formula  symmetry  functional  result
tetragonal SrAg₄As₂  P4₂/mnm, no. 136  DFT-r2SCAN  field gradient Vzz (Sr) -2.03 ×10²¹ V/m²; field gradient's asymmetry (Sr) 0.59; quadrupole coupling size (Sr) 15.0 MHz; highest NQR line (Sr) 2.43 MHz; field gradient Vzz (Ag) 5.39 ×10²¹ V/m²; field gradient's asymmetry (Ag) 0.25
monoclinic RbSrNbS₄  P2₁/m, no. 11  r²SCAN+rVV10  field gradient Vzz (Rb) 1.29 ×10²¹ V/m²; field gradient's asymmetry (Rb) 0.68; quadrupole coupling size (Rb) 4.15 MHz; highest NQR line (Rb) 2.23 MHz; field gradient Vzz (Sr) 3.95 ×10²¹ V/m²; field gradient's asymmetry (Sr) 0.50
monoclinic Ta₆NbW₂  C2/m, no. 12  DFT-r2SCAN  field gradient Vzz (Nb) -4.48 ×10²¹ V/m²; field gradient's asymmetry (Nb) 0.32; quadrupole coupling size (Nb) 34.7 MHz; highest NQR line (Nb) 5.73 MHz; field gradient Vzz (W) -5.19 ×10²¹ V/m²; field gradient's asymmetry (W) 0.33
orthorhombic Cs₂CuPS₄  Fddd, no. 70  r²SCAN+rVV10  field gradient Vzz (Cs) 10.1 ×10²¹ V/m²; field gradient's asymmetry (Cs) 0.58; quadrupole coupling size (Cs) 0.837 MHz; highest NQR line (Cs) 0.173 MHz; field gradient Vzz (Cu) -0.82 ×10²¹ V/m²; field gradient's asymmetry (Cu) 0.03
rhombohedral PbLa₂Br₂  R-3m, no. 166  r²SCAN+rVV10  field gradient Vzz (Pb) -2.27 ×10²¹ V/m²; field gradient's asymmetry (Pb) 0.00; field gradient Vzz (La) 3.48 ×10²¹ V/m²; field gradient's asymmetry (La) 0.00; quadrupole coupling size (La) 17.3 MHz; highest NQR line (La) 3.72 MHz
orthorhombic La₂BiInO₇  Imma, no. 74  DFT-r2SCAN  field gradient Vzz (Bi) 28.2 ×10²¹ V/m²; field gradient's asymmetry (Bi) 0.35; quadrupole coupling size (Bi) 287 MHz; highest NQR line (Bi) 47.4 MHz; field gradient Vzz (In) 10.6 ×10²¹ V/m²; field gradient's asymmetry (In) 0.85
monoclinic SrCoNbO₅  C2/c, no. 15  r²SCAN+U  field gradient Vzz (Sr) 10.9 ×10²¹ V/m²; field gradient's asymmetry (Sr) 0.08; quadrupole coupling size (Sr) 80.3 MHz; highest NQR line (Sr) 13.4 MHz; field gradient Vzz (Co) -14.6 ×10²¹ V/m²; field gradient's asymmetry (Co) 0.38
Hf2TiTe4  C2/m  r²SCAN+rVV10  field gradient Vzz (Hf) -10.1 ×10²¹ V/m²; field gradient's asymmetry (Hf) 0.16; quadrupole coupling size (Hf) 827 MHz; highest NQR line (Hf) 177 MHz; field gradient Vzz (Ti) -3.26 ×10²¹ V/m²; field gradient's asymmetry (Ti) 0.07
Rb3Sc(BO3)2  P-3m1  DFT-r2SCAN  field gradient Vzz (Sc) 1.73 ×10²¹ V/m²; field gradient's asymmetry (Sc) 0.00; quadrupole coupling size (Sc) 9.20 MHz; highest NQR line (Sc) 1.97 MHz; field gradient Vzz (B) 2.65 ×10²¹ V/m²; field gradient's asymmetry (B) 0.00
Sc13Ni6In  R-3m  DFT-r2SCAN  field gradient Vzz (Ni) 5.38 ×10²¹ V/m²; field gradient's asymmetry (Ni) 0.08; quadrupole coupling size (Ni) 21.1 MHz; highest NQR line (Ni) 10.6 MHz; field gradient Vzz (In) -1.08 ×10²¹ V/m²; field gradient's asymmetry (In) 0.00
MoNi9Sn2  P4/mmm  DFT-r2SCAN  field gradient Vzz (Mo) 4.24 ×10²¹ V/m²; field gradient's asymmetry (Mo) 0.00; quadrupole coupling size (Mo) 2.26 MHz; highest NQR line (Mo) 0.677 MHz; field gradient Vzz (Sn) 1.29 ×10²¹ V/m²; field gradient's asymmetry (Sn) 0.00
tetragonal Y₂Ru₅AlSi₂  P4/mbm, no. 127  DFT-r2SCAN  field gradient Vzz (Y) 10.8 ×10²¹ V/m²; field gradient's asymmetry (Y) 0.65; field gradient Vzz (Al) 1.07 ×10²¹ V/m²; field gradient's asymmetry (Al) 0.00; quadrupole coupling size (Al) 3.80 MHz; highest NQR line (Al) 1.14 MHz